Calculated properties

O vacancy occupied by two H in amorphous In-Ga-Zn oxide with In:Ga:Zn = 10:1:1 | DFT-r2SCAN (remark: a learned potential made the glass; not checked against measurements; the RPA puts such levels lower in energy) | standard deviation of the (+2/0) charge transition level over sites 0.17 eV | standard deviation over sites of the transition level ε(+2/0), including any exothermic hop at each charge 0.25 eV
Cl on O's site in amorphous Ga-Zn oxide (Ga:Zn = 1:5) | DFT-r2SCAN (remark: a learned potential made the glass; not checked against measurements; some of its traps are shallow in r2SCAN, and may ionise in a larger cell) | standard deviation of the (+1/-1) charge transition level over sites 0.42 eV
amorphous Ga2O3 containing an O_i defect | DFT-HSE06 (remark: a learned potential made the glass; not checked against measurements, and a related check on crystals missed) | standard deviation of the (0/-2) charge transition level over sites 0.20 eV | site-to-site standard deviation of the charge transition level ε(0/-2) relative to the VBM 0.24 eV
low-density amorphous InGaZnO4 (4.75 g/cm³) with one O atom replaced by N | DFT-HSE06 (remark: a learned potential made the glass; not checked against measurements, and a related check on crystals missed) | standard deviation of the (+1/-1) charge transition level over sites 0.19 eV | site-to-site standard deviation of the charge transition level ε(+1/-1) relative to the VBM 0.26 eV
substitutional hydrogen on an oxygen site, H_O, in amorphous indium gallium zinc oxide (In:Ga:Zn = 3:1:1) | DD-PBE0 (remark: a learned potential made the glass; not checked against measurements; leaves out sites that trap nothing; some of its traps are shallow in r2SCAN, and may ionise in a larger cell) | standard deviation of the (+1/-1) charge transition level over sites 0.34 eV | standard deviation over sites of the transition level ε(+1/-1), including any exothermic hop at each charge 0.30 eV
oxygen vacancy in amorphous indium–gallium oxide (In:Ga atomic ratio 3:1) | HSE06 (relaxed in HSE06) (remark: a learned potential made the glass; not checked against measurements; the RPA puts such levels lower in energy; leaves out sites that trap nothing; some of its traps are shallow in r2SCAN, and may ionise in a larger cell) | standard deviation of the (+2/0) charge transition level over sites 0.32 eV | standard deviation over sites of the transition level ε(+2/0), including any exothermic hop at each charge 0.35 eV | std. dev. over sites of the (+2/0) charge-state transition level, both charges at a fixed site 0.28 eV
oxygen interstitial (O_i) in amorphous In-Zn oxide with In:Zn = 1:1 | DFT-HSE06 (remark: a learned potential made the glass; not checked against measurements, and a related check on crystals missed) | standard deviation of the (0/-2) charge transition level over sites 0.13 eV | site-to-site standard deviation of the charge transition level ε(0/-2) relative to the VBM 0.14 eV
V_O+H complex in a-InZnO with In:Zn = 1:2 | HSE06 (relaxed in HSE06) (remark: a learned potential made the glass; not checked against measurements; the RPA puts such levels lower in energy; some of its traps are shallow in r2SCAN, and may ionise in a larger cell) | standard deviation of the (+1/-1) charge transition level over sites 0.26 eV | standard deviation over sites of the transition level ε(+1/-1), including any exothermic hop at each charge 0.24 eV
hydrogen interstitial (H_i) in amorphous In-Zn oxide with In:Zn = 1:5 | HSE06 (relaxed in HSE06) (remark: a learned potential made the glass; not checked against measurements; the RPA puts such levels lower in energy) | standard deviation over sites of the (+1/-1) transition level (only hydride configurations counted for charge -1) 0.24 eV
N on O's site in amorphous In-Ga-Zn oxide (In:Ga:Zn = 1:4:1) | DFT-HSE06 (remark: a learned potential made the glass; not checked against measurements, and a related check on crystals missed) | standard deviation of the (+1/-1) charge transition level over sites 0.26 eV | site-to-site standard deviation of the charge transition level ε(+1/-1) relative to the VBM 0.19 eV
hydrogen interstitial (H_i) in amorphous In-Zn oxide with In:Zn = 5:1 | DFT-HSE06 (remark: a learned potential made the glass; not checked against measurements; the RPA puts such levels lower in energy) | standard deviation over sites of the (+1/-1) transition level (only hydride configurations counted for charge -1) 0.20 eV
interstitial H in amorphous In-Ga-Zn oxide (In:Ga:Zn = 2:1:3) | DD-PBE0 (remark: a learned potential made the glass; not checked against measurements) | standard deviation over sites of the (+1/-1) transition level (only hydride configurations counted for charge -1) 0.18 eV
substitutional hydrogen on an oxygen site, H_O, in amorphous indium gallium zinc oxide (In:Ga:Zn = 5:1:6) | HISS (remark: a learned potential made the glass; not checked against measurements; leaves out sites that trap nothing; some of its traps are shallow in r2SCAN, and may ionise in a larger cell) | standard deviation of the (+1/-1) charge transition level over sites 0.35 eV | standard deviation over sites of the transition level ε(+1/-1), including any exothermic hop at each charge 0.34 eV
O-site vacancy in amorphous quaternary In–Ga–Zn–O, In:Ga:Zn = 1:3:2 | DFT-HSE06 (remark: a learned potential made the glass; not checked against measurements; the RPA puts such levels lower in energy) | standard deviation of the (+2/0) charge transition level over sites 0.36 eV | standard deviation over sites of the transition level ε(+2/0), including any exothermic hop at each charge 0.38 eV | std. dev. over sites of the (+2/0) charge-state transition level, both charges at a fixed site 0.37 eV
one Cl atom replacing one O atom in amorphous In-Ga-Zn oxide (In:Ga:Zn atomic ratio 2:2:1) | HISS (remark: a learned potential made the glass; not checked against measurements; some of its traps are shallow in r2SCAN, and may ionise in a larger cell) | standard deviation of the (+1/-1) charge transition level over sites 0.26 eV
one Cl atom replacing one O atom in amorphous In-Ga-Zn oxide (In:Ga:Zn atomic ratio 1:2:1) | DD-PBE0 (remark: a learned potential made the glass; not checked against measurements; some of its traps are shallow in r2SCAN, and may ionise in a larger cell) | standard deviation of the (+1/-1) charge transition level over sites 0.36 eV